* Au3Tl3P2 (space group R-3m): r2SCAN+rVV10 shear modulus of elasticity 4 GPa, tensile modulus 11 GPa
* Ta5Ge3B (space group P63/mcm): DFT (r2SCAN) shear modulus of elasticity 123 GPa, tensile modulus 312 GPa